First-principles data

1. 5-layer MoSe₂ stack with AbA CaC AbA BcB CaC stacking, stacking sequence read from the bottom up, capital letters denote anions: r2SCAN+rVV10 (remark: not checked against measurements) average electrostatic potential at the atoms of layer 5 relative to those of layer 4 (layers numbered from the bottom) -55.9 mV, areal density of electrons transferred upward from layer 4 to layer 5 1.58 ×10¹² cm⁻²